Simulation summary

| Formula | Symmetry | System | Method | Result | observed |
|---|---|---|---|---|---|
| Ag2CO3 | C2/c | on the lattice of K2CO3 | HSE06 | calculated Eg^dir 2.054 eV | - |
| 15R-SiC | R3m, No. 160 | - | PBEsol | formation energy -0.27 eV/atom | formation enthalpy -0.34 eV/atom (15R, 298 K) |